DFT results

| crystal | case | theory | remark | result |
|---|---|---|---|---|
| am-InGaZnO$_{4}$ with a surface OH concentration of 6.9 per nm² | N atom (bonded to 2 C and Zr; accepting an H bond from O) of intact adsorbed ZrCp(NMe2)3, adsorbate coverage of 0.86 per nm² | HSE06 ΔSCF on r2SCAN+rVV10 geometries | not checked against measurements; one small patch, and a learned potential made the glass; the surface is metastable, as it has a lower form; at best metastable, as a reacted form is lower | ΔBE(N 1s) relative to N bound to 2 C and Zr in CpZr(NMe2)3 vapor 0.04 eV |
| H segregant at the Ta-terminated Mo(110)/WC-type TaN(0001) coincidence interface | interfacial solute density of one atom per 1.05 nm², 15:14 surface cells in coincidence at 0.4°, TaN side strained by 1.4% and -0.7% | RPBE | the same calculation in r2SCAN missed its lab check; an idealized interface, with no sites tried inside the TaN | change in ideal work of separation per segregant atom, Rice-Wang thermodynamic model, segregant on the Mo fracture surface (negative if embrittling) -0.57 eV |
| Ti substituting for B in free-standing single-layer h-BN | - | HSE06 hybrid DFT | the conduction band edge is a weakly bound state; such values missed their lab check | E$_{CBM}$ - E(+/0) 4.17 eV; E$_{CBM}$ - E(0/-) 0.65 eV |
| gallium zinc oxide (amorphous, 1 Ga per 1 Zn) | O atom (bonded to 2 Ga and 1 Zn at 1.81 to 1.99 Å), defect-free quenched configuration #2 | LAK on r2SCAN geometries | such values missed their lab check; a learned potential made the glass | oxygen-17 quadrupolar coupling C_Q 5.70 MHz |
| clean TiN (100) facet | tricarbonyl(trimethylenemethane)ruthenium adsorbed on a full inhibitor layer of pyridine (bound by pyridine → C5H4N* + ½ H2; 4.5 per nm²), less one molecule per cell,, lateral cell area: 1.78 nm² | r2SCAN+rVV10 | - | d(C_mol···H_inh), shortest 2.68 Å; z-position of the precursor Ru relative to the top heavy atom of the undisturbed layer 2.9 Å; q$_{Bader}$ of the adsorbed molecule -0.02 e |
| bulk InP (F-43m) in which Mg substitutes for 6.25% of the In (N_Mg = 1.2×10²¹ cm⁻³) | periodically arranged neutral impurities, cell dimensions from r2SCAN+rVV10 for the undoped crystal, no spin-orbit interaction | r2SCAN meta-GGA | the same calculation in HSE06 missed its lab check | calculated band gap change of the undoped host at the same hole concentration in a jellium background 0.024 eV; shift of the absorption edge to higher energy in the dopant-free host with the same number of holes in jellium 0.541 eV; optical mass of the pristine host at the same hole density with compensating jellium 0.547 m₀; bare plasma energy of the undoped host with the same number of holes in jellium 1.76 eV |
| interstitial H in a non-crystalline In-Ga-Zn mixed oxide (In:Ga:Zn = 2:2:1 by moles of metal) | structure 7, 168 atoms per cell, E$_{F}$ = E$_{C}$, μ = ½E(H$_{2}$) | HSE06 hybrid DFT | a learned potential made the glass; not checked against measurements | formation energy at the most stable site in charge state +1 -1.01 eV; ΔE$_{f}$(q = -1) at the lowest-energy site, with q = -1 limited to the hydride 0.73 eV |
| SiO2 on the polar faces of 4H-SiC (model 3) | model's 78 Si atoms bonded to four C in the 4H-SiC in a stack | PBEsol on HSE06 geometries | atoms' shifts narrowly missed their lab check; one small model of the interface; the frozen core made Si's shifts 12% too large in test molecules | mean initial-state Si 2p binding-energy shift (relative to the mean line inside the 4H-SiC) -0.02 eV; lowest initial-state Si 2p binding-energy shift (relative to the mean line inside the 4H-SiC) -0.40 eV; highest initial-state Si 2p binding-energy shift (relative to the mean line inside the 4H-SiC) 0.20 eV |
| the intrinsic stacking fault on (111) in a random fcc Cu0.917Ge0.083 alloy | without segregation | PBEsol on r2SCAN geometries | the same calculation in r2SCAN missed its lab check | stacking-fault energy γ$_{SF}$ -11.5 mJ/m² |
| reaction Al(CH$_{3}$)$_{2}$Cl* + TiCl$_{4}$* → Al(CH$_{3}$)$_{2}$Cl$_{2}$* + TiCl$_{3}$* on the Al-terminated Al$_{3}$Ti(110) surface | - | optB88-vdW//rev-vdW-DF2 | this method puts whole depositions too far uphill; an adsorbate has partly split | ΔE of reaction with adsorbates at infinite separation 0.15 eV |
| gaseous TaHCl | name: chlorohydridotantalum | ωB97M-V//ωB97X-D3(BJ) | a ground state's spin is unsure | Ta 5d component of the MO emptied upon vertical ionization 88 %; weight of the vertical-ionisation hole orbital outside the span of the occupied free-atom shells 5 %; rms radius of the hole orbital for vertical ionization 1.4 Å |
| In dangling bond (back-bonded to two P and one O) near the HfO$_{2}$/In-terminated InP(001) interface | 0.9 Å into the InP from interface 2, the lower cation-terminated (001) face of InP against HfO2, total charge 0, reaction: In• + H2 → In-H + H | HSE06 + transition-state theory with a kT/h prefactor | one path at one site in one model; the dangling bond's spin starts on another atom; the released atom ends up bonded, not free; not checked against measurements | decadic logarithm of the forward rate constant in 1/s, corrected for zero-point energy, at 125 °C -9.0; decadic logarithm of the forward rate constant in 1/s, corrected for zero-point energy, at 400 °C 0.2; decadic logarithm of the ZPVE-corrected rate constant of the reverse reaction in s⁻¹ at 125 °C 6.5; decadic logarithm of the ZPVE-corrected rate constant of the reverse reaction in s⁻¹ at 400 °C 9.3 |